Crystal, Space group, System, Functional, Result
Au3Sb2, P-3m1, "(0001) surface, 8.2 Å film", DFT (r2SCAN), WF 4.42 eV
Nd2Fe2O3Se2, I4/mmm, -, EV93, density of states within about 0.2 eV of the Fermi energy 1.263 states/eV per atom; DOS spin polarization near EF 65.84 %; max. atomic spin moment ms 3.275 μ_B
ScInTe2, R-3m, -, DFT (r2SCAN), formation enthalpy -1.01 eV/atom
Mg4AlSn, P4/mmm, "(101) surface, 11.6 Å thick", hybrid DFT (HSE06), calculated energy band gap 0.00 eV
BaPtZn, P-6m2, "(11-20) surface, 13.2 Å thick", HISS, calculated energy band gap 0.00 eV
In4GaAs4Sb, I-4m2, "(100) surface, 8.6 Å film", hybrid DFT (HSE06), calculated minimum direct band gap 1.178 eV
TiTaMoRu, F-43m, "Ta-site Hf, 1 out of 8", DFT (r2SCAN), lattice constant a 6.300 Å; mean distance between the dopant and its 8 nearest neighbours 2.759 Å; relative change in mean atomic volume 0.525 %
Sn3Sb2As, I4/mmm, "(001) surface, 17.9 Å thick", r2SCAN+SOC, WF 4.35 eV
Cd5ZnTe6, I222, "Se substituting for Te (next to 3 Cd and 1 Zn), 1 in 12", PET-OMAD-S (machine-learned potential), energy of substitution -0.30 eV
SrAgZnSi2, I-4m2, "(100) surface, 8.5 Å film", OFR2, density of states within about 0.2 eV of the Fermi energy 0.364 states/eV per atom
ordered InP0.8As0.2, I-4, "(100) surface, 9.3 Å thick", PET-OMat-S (machine-learned potential), specific surface energy 0.70 J m-2
AuZn5, P-62m, "Zn-site Al (next to 3 Au and 9 Zn), with 3.33% aluminum", DFT (r2SCAN), density of states within about 0.4 eV of the Fermi energy 0.216 states/eV per atom
Ti8Al2C3N3, P-3m1, "N-site O (site 2 of 2), with 11.1% oxygen", DFT-PBEsol, density of states within about 0.4 eV of the Fermi energy 0.334 states/eV per atom
Sc4Zn3Si, R-3m, -, PET-OMat-S (machine-learned potential), incompressibility 78 GPa
PdAu4In, C2/m, "neutral In vacancy, 36-atom cell", hybrid DFT (HSE06), density of states within about 0.4 eV of the Fermi energy 0.259 states/eV per atom
WPt3, Pmmn, "neutral Pt vacancy (site 2 of 2), 32-atom cell, W-rich", DFT (r2SCAN), energy of formation 1.39 eV